Formula	Case	Method	Remark	Thermodynamic charge-state transition energy (-1/-2) measured from the valence band top of amorphous Al₂O₃ [eV]
O vacancy near the amorphous Al₂O₃/amorphous SiO₂ interface	at a depth of 2.6 Å in amorphous Al₂O₃ from interface 1	r²SCAN	one site in one model; a metastable level in HSE06; the glass itself may hold the carrier; the same calculation in HSE06 missed its lab check	4.14